DFT results

ωB97X predicts that a Hf dopant on a Sc site (Hf$_{Sc}$) in Cs$_2$ScCl$_5$ [P4/mmm, tetragonal] (1 in 4) (remark: doubtful) has a calculated width of the largest electronic gap close to E$_F$ of 5.224 eV.

PET-OMAD-S (machine-learned potential) gives 3R-calcium digermanide (11-20) (3.9 Å film) a surface energy γ of 0.83 J m-2.